| Crystal | Space group | System | Method | Mean separation of the defect's silicon atom from 6 neighbouring oxygen atoms [Å] |
|---|---|---|---|---|
| rhombohedral LaAlO₃ | R3̄c | silicon replacing aluminum (SiAl), S₆-symmetric defect with net charge +1 | HSE06 at r2SCAN's lattice | 1.812 |